When the point defect Eu_Sr in strontium thioaluminate [Fddd] (8a position with (x, y, z) = (0.12, 0.12, 0.12)) is calculated with r2SCAN with HSE06 band edges, the free-to-bound emission linewidth at 300 K (electron capture in charge state +1) is 0.31 eV.
We ran hybrid DFT (HSE06) on sodium hopping between interstitial positions in polar orthorhombic hafnium oxide (q=+1) (remark: 2 of the search's elastic bands or relaxations gave no result, which could hide a lower path) and found that its [0 0 1] migration barrier is 2.11 eV.